Calculated properties

DFT-r2SCAN predicts that rhombohedral W₂Au₂C [R-3m] has a modulus of elasticity in shear of 87 GPa and a tensile modulus of 231 GPa. r2SCAN+rVV10 gives tetragonal CsLiGa₂Te₂Se₂ [I-4m2] a modulus of elasticity in shear of 19 GPa and a tensile modulus of 49 GPa. DFT-r2SCAN predicts that trigonal NaSc₃B₄Sb₂ [P-3m1] has a theoretical density of 4.83 g/cm^3, a ΔE vs. competing phases of 144 meV per atom, an E_coh of 5.01 eV/atom and a density of states at the Fermi level of 0.35 per eV per atom. DFT-r2SCAN gives orthorhombic TlTaN₂ [Pbca] (nonmagnetic calculation) a cell volume per atom of 18 Å³ per atom. r2SCAN+rVV10 gives tetragonal SrCa₂SnTe₄ [P4/mmm] a theoretical density of 4.95 g/cm^3, a ΔE vs. competing phases of 24 meV per atom and an E_coh of 4.00 eV/atom. DFT-r2SCAN predicts that Mg4PoSe3 [P-3m1] has a bulk modulus of 58 GPa. r2SCAN+rVV10 gives the monoclinic BiInSe₂ (10-2) surface [P2₁/m] a surface energy of 0.3 J m⁻². an optimally tuned hybrid (PBE-based) gives half-Heusler LiMgSb [F-43m] a tuned short-range exact-exchange mixing parameter of 31.8 % and a second central moment of the Wannier function used in the tuning procedure of 3.79 Å². r2SCAN+U predicts that orthorhombic NiTi₁₁O₂₄ [C222] has a theoretical density of 3.95 g/cm^3 and a ΔE vs. competing phases of 46 meV per atom. DFT-r2SCAN predicts that rhombohedral Pb₈Cd(BO₃)₆ [R-3] has a cell volume per atom of 15 Å³ per atom. DFT-PBEsol predicts that KSc21B24Sb6O2N4 [P-62m] has an E_f of -1.2 eV/atom. DFT-r2SCAN gives the tetragonal NaCuZnSiS₄ (112) surface [I-4] a surface energy of 0.5 J m⁻². DFT-r2SCAN gives the monoclinic TaWB₂ (10-1) surface [P2₁/m] a surface energy of 3.4 J m⁻². r2SCANh predicts that monoclinic MgBe₂Zn₂Po₅ [C2] has a calculated minimum direct energy gap of 1.61 eV, a theoretical density of 6.80 g/cm^3 and a ΔE vs. competing phases of 22 meV per atom. derived from HSE06, and from the study of a defect (r2SCAN, against HSE06's band edges) gives a Be_Al center in tetragonal InGaAl₂N₄ [I-4] an energy separation between the dopant's acceptor level and the closer band edge of 1.02 eV. DFT-r2SCAN gives orthorhombic Co₂GaB₂ [Immm] (remark: the magnetic order is undecided) a maximum local moment m_max of 0.32 μB, a saturation magnetic polarisation J_s of 0.00 T, an abs((N_↑ − N_↓)/(N_↑ + N_↓)) at E_F of 0.00 % and a ferromagnetic stabilization energy relative to the lowest competing magnetic order of -1 meV per magnetic atom. DFT-r2SCAN predicts that La4AlN3 [P63/mmc] has a modulus of elasticity in shear of 36 GPa and a tensile modulus of 95 GPa. DFT-r2SCAN predicts that Zn4TiGe2SiN8 [P1] has a theoretical density of 5.48 g/cm^3, a ΔE vs. competing phases of 14 meV per atom and an E_coh of 4.47 eV/atom. DFT-r2SCAN gives orthorhombic VReSi₄ [Cmmm] a cell volume per atom of 13 Å³ per atom. r2SCAN+rVV10 predicts that tetragonal Na₆TaSbS₈ [P-4] has a weighted surface energy of the Wulff shape of 0.36 J m⁻², a percentage area of the main crystallographic form in the equilibrium habit of 63 %, a flatness of the Wulff construction of 1.08, a degree of elongation of the equilibrium particle shape of 1, a sphericity of the equilibrium crystal shape of 0.93 and a formation energy of a 5 nm nanoparticle of -1.071 eV/atom. DFT-r2SCAN gives monoclinic Ba₃V₄O₁₃ [C2/c] a bulk modulus of 45 GPa. DFT-r2SCAN predicts that SrY3Si4 [Pmmn] has a modulus of elasticity in shear of 55 GPa and a tensile modulus of 130 GPa. DFT-r2SCAN predicts that the orthorhombic ScTiNiSi₂ (001) surface [Pmmn] (nonmagnetic calculation) has a surface energy of 2.0 J m⁻². r2SCANh predicts that monoclinic In₈Ga₂₄BiP₃₁ [Cm] has a magnetic moment per atom of 0.0 μB per atom. DFT-r2SCAN gives rhombohedral GaIr(BO₃)₂ [R-3] a magnetic moment per atom of 0.0 μB per atom. DFT-r2SCAN predicts that tetragonal TlOsO₄ [I4₁/a] has a theoretical density of 7.03 g/cm^3, an E_coh of 4.62 eV/atom and a density of states at the Fermi level of 0.074 per eV per atom. RPBE gives the tetragonal ReAlSi (001) surface [P4/nmm] (slab: large) a H adsorption energy (RPBE) of -0.65 eV, a Cl adsorption energy (RPBE) of -2.00 eV and a ΔE_H* − ΔE_Cl* (RPBE) of 1.35 eV. r2SCAN+rVV10 gives HgGe20Sb3I3 [Pm-3n] a theoretical density of 6.24 g/cm^3, a ΔE vs. competing phases of 12 meV per atom and an E_coh of 3.56 eV/atom. DFT-r2SCAN predicts that tetragonal Ca₆GeAsN₂ [P4₂/mnm] has an E_f of -1.1 eV/atom. DFT-HSE06 gives orthorhombic Ba₂As₂O₇ [Pnma] a smallest HSE06 direct gap between the first and second conduction bands near the band edge (up to 5 eV) of 0.67 eV. r2SCAN+rVV10 predicts that tetragonal AgGa₅Se₈ [P-4] has a cell volume per atom of 24 Å³ per atom. DFT-r2SCAN gives the trigonal Ca₃Ga₃Ge₂SbO₁₄ (21-31) surface [P321] a surface energy of 1.2 J m⁻².